[MACE-MPA-0 (machine-learned potential)] intermetallic La5Pb3 (space group P63/mcm), Sb_Pb, 1 in 12: energy of substitution = -1.17 eV
[GGA-PBEsol] CePd2Si2 (cerium palladium silicide) (space group I4/mmm), Ga_Si, under -1.6% of biaxial strain in the (001) plane, 1 in 10: energy of substitution = 0.68 eV
[SevenNet-0 (machine-learned potential)] GaSc2Al3N6 (gallium scandium aluminum nitride) (space group Amm2), O_N (site 4 of 6), 1 in 12: energy of substitution = -2.33 eV
[PET-OMAD-S (machine-learned potential)] CsCl-type NiAl, Sn_Al, 1 in 16: energy of substitution = 1.38 eV
[RPBE] rock-salt HfN, S_N, 1 in 16 (remark: doubtful: it includes the strain energy of another functional's geometry): energy of substitution = 2.77 eV
[rev-vdW-DF2] W4SeTe7 (space group P3m1), Sb_W (site 2 of 4), 1 in 12: energy of substitution = 2.53 eV
[GGA-PBEsol] SnGe7 (space group Pmm2), As substituting for Sn, 1 in 4 (remark: doubtful: it includes the strain energy of another functional's geometry): energy of substitution = 0.41 eV
[MACE-MPA-0 (machine-learned potential)] intermetallic LiPtGa2 (space group Fm-3m), Sn_Ga, 1 in 16: energy of substitution = 0.70 eV
[PET-MAD-S 1.6 (machine-learned potential)] RbCsPtI6 (rubidium cesium platinum iodide) (space group F-43m), Sr_Rb, 1 in 4: energy of substitution = -1.57 eV
[GGA-PBE] Mg2AsH (space group P4/mmm), Se substituting for As, 1 in 8 (remark: doubtful: it includes the strain energy of another functional's geometry): energy of substitution = -0.85 eV
[GGA-PBEsol] K2O6BrCl (space group R3m), Se_Cl, 1 in 4: energy of substitution = -1.33 eV
[GGA-PBE] A15 Nb3Ga (space group Pm-3n), Zr substituting for Nb, 1 in 24: energy of substitution = 0.02 eV
[r²SCAN] Mg2Zn5O7 (space group R3m), Y substituting for Mg (site 2 of 2), 1 in 6: energy of substitution = -0.18 eV
[r²SCAN] Si3CSn2 (space group P3m1), Bi_Si (next to 1 Si and 3 Sn), 1 in 12: energy of substitution = 1.69 eV
[GGA-PBEsol] intermetallic WMoPt2 (space group Pmm2), Pb_Mo, 1 in 8: energy of substitution = 2.39 eV
[GGA-PBEsol] intermetallic IrCuAl4 (space group I422), Ru_Ir, 1 in 4: energy of substitution = 0.65 eV
[optB86b-vdW] GeSi4C5 (space group P3m1), Bi_Si (site 2 of 4), 1 in 16 (remark: doubtful: it includes the strain energy of another functional's geometry): energy of substitution = 6.05 eV
[r2SCAN+D4] trigonal Se, I_Se, 1 in 27 (remark: doubtful: it includes the strain energy of another functional's geometry): energy of substitution = 0.93 eV
[GGA-PBEsol] HfCoSi (space group F-43m), W substituting for Hf, 1 in 8: energy of substitution = 0.05 eV
[MACE-MPA-0 (machine-learned potential)] TiSi2 (titanium silicide) (space group C2/c), In_Si (12-fold site), 1 in 20: energy of substitution = 1.57 eV
[AM05] YN (yttrium nitride) (space group P63/mmc), Si_N, 1 in 24 (remark: doubtful: it includes the strain energy of another functional's geometry): energy of substitution = 6.01 eV
[PET-OMat-S (machine-learned potential)] WMoSe4 (tungsten molybdenum selenide), Sb_W in a sheet, 1 in 6: energy of substitution = 3.58 eV
[rev-vdW-DF2] Ge2SbAlTe5 (space group P3m1), Sn_Al, 1 in 4 (remark: doubtful: it includes the strain energy of another functional's geometry): energy of substitution = 0.48 eV
[LDA] WMo3S6Se2 (space group Pmm2), Br_Se, 1 in 4 (remark: doubtful: it includes the strain energy of another functional's geometry): energy of substitution = 0.81 eV